DFT results

According to transition-state theory on ωB97M-V//r²SCAN+rVV10, the reaction O-Ta(NMe2)4* + H2O → O-Ta(NMe2)3(OH)* + HNMe2 (co-reactant's ligand exchange; following O-H* + Ta(NMe2)5 → O-Ta(NMe2)4* + HNMe2; the grafted Ta is bonded to one O of the surface) on hydroxylated hexagonal La2O3(0001) with a surface OH concentration of 10.0 × 10¹⁴ cm⁻² (1.20 nm² cell) (remark: r2SCAN+rVV10 missed its lab check on barriers; a higher saddle may lie on the way; the barrier may be largely the molecule's release from another site) has a log10 of the surface reaction rate constant in s⁻¹, starting from the adsorbed state, at 300 °C of 6.1 and a log10 of the surface reaction rate constant in s⁻¹, starting from the adsorbed state, at 400 °C of 7.1.

At the transition-state theory on HSE06-D3(BJ)//r²SCAN+rVV10 level, the reaction Ga-N-H* + AlCl3 → Ga-N-AlCl2* + HCl (next cycle's ligand exchange; following N-H* + GaMe3 → N-GaMe2* + CH4 and then N-GaMe2* + NH3 → N-GaMe(NH2)* + CH4 and then N-GaMe(NH2)* + NH3 → N-Ga(NH2)2* + CH4; the grafted Ga is bonded to one N and one NH2 of the surface) on β-Si3N4(0001) with 6.0 NH2 and 6.0 NH per nm² (1.50 nm² cell) (remark: r2SCAN+rVV10 missed its lab check on barriers; a higher saddle may lie on the way; other bonds change too; the products lie above the transition state) shows a base-10 logarithm of the forward reaction rate constant (s⁻¹) from the adsorbed complex at 100 °C of 5.3, a base-10 logarithm of the forward reaction rate constant (s⁻¹) from the adsorbed complex at 200 °C of 7.0, a base-10 logarithm of the forward reaction rate constant (s⁻¹) from the adsorbed complex at 300 °C of 8.1 and a base-10 logarithm of the forward reaction rate constant (s⁻¹) from the adsorbed complex at 400 °C of 8.9.

At the transition-state theory on r²SCAN+rVV10 level, the reaction N-H* + N-Ti(NH2)3* → (N)2Ti(NH2)2* + NH3 (condensation; following N-H* + TiCl4 → N-TiCl3* + HCl and then N-TiCl3* + NH3 → N-TiCl2(NH2)* + HCl and then N-TiCl2(NH2)* + NH3 → N-TiCl(NH2)2* + HCl and then N-TiCl(NH2)2* + NH3 → N-Ti(NH2)3* + HCl; the grafted Ti is bonded to one NH and one NH2 of the surface) on (10-10) face of AlN with all outermost Al singly NH2-terminated and all outermost N singly H-terminated (0.93 nm² cell) (remark: not checked against measurements; the products lie above the transition state) shows a common logarithm of the barrier-crossing rate coefficient in s⁻¹ at 100 °C of 7.8, a common logarithm of the barrier-crossing rate coefficient in s⁻¹ at 200 °C of 8.7, a common logarithm of the barrier-crossing rate coefficient in s⁻¹ at 300 °C of 9.2 and a common logarithm of the barrier-crossing rate coefficient in s⁻¹ at 400 °C of 9.6.

At the transition-state theory on HSE06-D3(BJ)//r²SCAN+rVV10 with a ωB97M-V cluster correction level, the reaction Ge-O-H* + Sn(NMe2)4 → Ge-O-Sn(NMe2)3* + HNMe2 (next cycle's ligand exchange; following O-H* + GeCl4 → O-GeCl3* + HCl and then O-GeCl3* + H2O → O-GeCl2(OH)* + HCl and then O-GeCl2(OH)* + H2O → O-GeCl(OH)2* + HCl and then O-GeCl(OH)2* + H2O → O-Ge(OH)3* + HCl; the grafted Ge is bonded to one O of the surface) on α-cristobalite SiO2(101) with a single-silanol surface concentration of 4.9 × 10¹⁴ cm⁻² (1.63 nm² cell) (remark: r2SCAN+rVV10 missed its lab check on barriers; a lower path may exist) shows a base-10 logarithm of the forward reaction rate constant (s⁻¹) from the adsorbed complex at 100 °C of 6.7, a base-10 logarithm of the forward reaction rate constant (s⁻¹) from the adsorbed complex at 200 °C of 8.0, a base-10 logarithm of the forward reaction rate constant (s⁻¹) from the adsorbed complex at 300 °C of 8.8 and a base-10 logarithm of the forward reaction rate constant (s⁻¹) from the adsorbed complex at 400 °C of 9.4.

At the transition-state theory on HSE06-D3(BJ)//r²SCAN+rVV10 level, the reaction S-H* + InMe3 → S-InMe2* + CH4 (first ligand exchange) on Ge(100)-2×1 covered by SH and H (one each per dimer), same-side SH arrangement along the dimer row (1.28 nm² cell) (remark: r2SCAN+rVV10 missed its lab check on barriers) shows a log10 of the surface reaction rate constant in s⁻¹, starting from the adsorbed state, at 300 °C of 7.2 and a log10 of the surface reaction rate constant in s⁻¹, starting from the adsorbed state, at 400 °C of 8.0.

At the transition-state theory on HSE06-D3(BJ)//r²SCAN+rVV10 level, the reaction H* + H* → H2(g) (recombinative desorption) at two bonded surface atoms (In-H and P-H) on otherwise clean InP(111)A-2×2 (1.80 nm² cell) (remark: r2SCAN+rVV10 missed its lab check on barriers; a higher saddle may lie on the way) shows a base-10 logarithm of the barrier-crossing rate constant in s⁻¹ at 400 °C of 1.4, a base-10 logarithm of the barrier-crossing rate constant in s⁻¹ at 550 °C of 3.6 and a base-10 logarithm of the barrier-crossing rate constant in s⁻¹ at 700 °C of 5.1.

At the transition-state theory on HSE06-D3(BJ)//r²SCAN+rVV10 level, the reaction SiH3(NiPr2) → SiH3* + NiPr2* (dissociative adsorption) on unpassivated InAs(110) surface (1.57 nm² cell) (remark: r2SCAN+rVV10 missed its lab check on barriers; a lower path may exist) shows a log10 of the surface reaction rate constant in s⁻¹, starting from the adsorbed state, at 100 °C of -6.2, a log10 of the surface reaction rate constant in s⁻¹, starting from the adsorbed state, at 200 °C of -2.3, a log10 of the surface reaction rate constant in s⁻¹, starting from the adsorbed state, at 300 °C of 0.3 and a log10 of the surface reaction rate constant in s⁻¹, starting from the adsorbed state, at 400 °C of 2.0.

At the transition-state theory on HSE06-D3(BJ)//r²SCAN+rVV10 level, the etch step (*Ge)SiH3 + *Ge-H → *Ge + *Ge + SiH4(g) (SiH4 leaving, with a neighbour's H; once the site has reacted with 2 H2) on (2×1) Si0.5Ge0.5(100) with one hydrogen atom chemisorbed on each atom of the surface dimers (at the Si that starts bonded to H at 1.48, H at 1.48, H at 1.49 and Ge at 2.39 Å, whose 2.39 Å bond breaks, 1.22 nm² cell) (remark: r2SCAN+rVV10 missed its lab check on barriers; one random arrangement of the alloy) shows a log₁₀[k(25 °C)/s⁻¹] for the barrier-crossing step of -12.3, a log₁₀[k(250 °C)/s⁻¹] for the barrier-crossing step of -1.0 and a log₁₀[k(600 °C)/s⁻¹] for the barrier-crossing step of 5.0.

At the transition-state theory on r²SCAN+rVV10 level, the reaction SiCl4 → SiCl3* + Cl* (dissociative adsorption) on Rh(111) clean surface (0.99 nm² cell) (remark: this method missed its lab check on barriers; r2SCAN+rVV10's magnetism here may be an artefact) shows a log10 of the surface reaction rate constant in s⁻¹, starting from the adsorbed state, at 100 °C of 8.5, a log10 of the surface reaction rate constant in s⁻¹, starting from the adsorbed state, at 200 °C of 9.3, a log10 of the surface reaction rate constant in s⁻¹, starting from the adsorbed state, at 300 °C of 9.8 and a log10 of the surface reaction rate constant in s⁻¹, starting from the adsorbed state, at 400 °C of 10.2.

At the transition-state theory on rev-vdW-DF2//r²SCAN+rVV10 level, the reaction CoCp(CO)2 → Co(C5H5)(CO)* + CO* (dissociative adsorption) on Ti(0001) clean surface (1.19 nm² cell) (remark: r2SCAN+rVV10 missed its lab check on barriers; its electronic state is in doubt; may bind too weakly, as it quenches the slab's magnetism in r2SCAN+rVV10; r2SCAN+rVV10's magnetism here may be an artefact) shows a log10 of the surface reaction rate constant in s⁻¹, starting from the adsorbed state, at 100 °C of 3.6, a log10 of the surface reaction rate constant in s⁻¹, starting from the adsorbed state, at 200 °C of 5.6, a log10 of the surface reaction rate constant in s⁻¹, starting from the adsorbed state, at 300 °C of 6.9 and a log10 of the surface reaction rate constant in s⁻¹, starting from the adsorbed state, at 400 °C of 7.8.

According to transition-state theory on RPBE//r²SCAN+rVV10, the etch step *OH + *OH → *O + H2O(g) (H2O forming from OH and a neighbouring OH; once the site has reacted with 2 HCl) on adsorbate-free monoclinic ZrO2(001) (1.07 nm² cell) (remark: not checked against measurements; the initial surface may have a lower form; the surface is metastable, as it has a lower form) has a log₁₀[k(25 °C)/s⁻¹] for the barrier-crossing step of -4.5, a log₁₀[k(250 °C)/s⁻¹] for the barrier-crossing step of 3.0 and a log₁₀[k(600 °C)/s⁻¹] for the barrier-crossing step of 7.0.

At the transition-state theory on rev-vdW-DF2//r²SCAN+rVV10 level, the etch step (*NH)2(*O)Si(OH) + H2O(g) + H2O(g) → (*NH)2Si(OH)2 + *OH + H2O(g) (H2O breaking the Si-O back bond, with a second H2O as the proton's relay) on amorphous Si2N2O with 1.7 NH2, 3.4 OH and 3.4 NH per nm² (at the Si that starts bonded to O at 1.62, O at 1.66, N at 1.70 and N at 1.73 Å, whose 1.66 Å bond breaks, 1.18 nm² cell) (remark: r2SCAN+rVV10 missed its lab check on barriers; its edge-sharing tetrahedra may be unusually reactive; one patch of a glass that a learned potential made; one site of one small amorphous model; the surface is metastable, as it has a lower form) shows a log10 k (k in s⁻¹, reaction from the adsorbed state, 25 °C) of -24.3, a log10 k (k in s⁻¹, reaction from the adsorbed state, 250 °C) of -8.9 and a log10 k (k in s⁻¹, reaction from the adsorbed state, 600 °C) of -0.7.

At the transition-state theory on r²SCAN+rVV10 level, the ligand transfer F* + AlCl(CH3)2 → CH3* + AlFCl(CH3), which hands CH3 to a top In atom (originally bonded to 3 O and 3 F; already with 2 CH3 in place of as many F; already 2.7 Å from its original site) on F-covered bixbyite In2O3(111) with 3.4 F atoms per nm² (1.78 nm² cell) (remark: this method missed its lab check on barriers; the barrier may be largely the molecule's release from another site; the products lie above the transition state; the reagent may bind far more strongly at the surface's O) shows a log10 of the surface reaction rate constant in s⁻¹ at 150 °C, from the adsorbed state of -6.7, a log10 of the surface reaction rate constant in s⁻¹ at 250 °C, from the adsorbed state of -3.1 and a log10 of the surface reaction rate constant in s⁻¹ at 350 °C, from the adsorbed state of -0.7.

According to transition-state theory on HSE06-D3(BJ)//r²SCAN+rVV10, the reaction CH3* + H* → CH4(g) (recombinative desorption) at two top atoms that face each other across a trough (Al-CH3 and As-H) on otherwise uncovered AlAs(110) (1.36 nm² cell) (remark: r2SCAN+rVV10 missed its lab check on barriers) has a common logarithm of the barrier-crossing rate coefficient in s⁻¹ at 400 °C of 4.0, a common logarithm of the barrier-crossing rate coefficient in s⁻¹ at 550 °C of 5.4 and a common logarithm of the barrier-crossing rate coefficient in s⁻¹ at 700 °C of 6.4.

According to transition-state theory on r²SCAN+rVV10, the reaction SiH3* → SiH2* + H* (decomposition of an adsorbed fragment; the group's H moves to a surface Si atom that is three or more bonds from its site, and its Si atom bonds to a surface Si atom that is two bonds from its site) at the two atoms of one dimer (Si-SiH3 and Si-H) on otherwise clean Si(001)-2×1 with in-plane strain ε∥ = −1.5% (2.29 nm² cell) (remark: this method missed its lab check on barriers; a bare dimer is flat rather than buckled in some state; a spin crossing wasn't calculated; its electronic state is in doubt) has a base-10 logarithm of the barrier-crossing rate constant in s⁻¹ at 400 °C of 5.9, a base-10 logarithm of the barrier-crossing rate constant in s⁻¹ at 600 °C of 7.4, a base-10 logarithm of the barrier-crossing rate constant in s⁻¹ at 800 °C of 8.4 and a base-10 logarithm of the barrier-crossing rate constant in s⁻¹ at 1000 °C of 9.1.

According to transition-state theory on r²SCAN+rVV10, the reaction Ga(CH3)3(g) → Ga(CH3)2* + CH3* (dissociative adsorption; Ga(CH3)2 goes to the N atom and CH3 to the Ga atom) at two bonded surface atoms (bare Ga and bare N) on clean GaN:Sc (10-10) (one Sc on the closest like outermost-layer site not bonded to the site of interest) (1.32 nm² cell) (remark: this method missed its lab check on barriers) has a log10 of the surface reaction rate constant in s⁻¹, starting from the adsorbed state, at 700 °C of 11.9, a log10 of the surface reaction rate constant in s⁻¹, starting from the adsorbed state, at 900 °C of 12.0 and a log10 of the surface reaction rate constant in s⁻¹, starting from the adsorbed state, at 1100 °C of 12.1.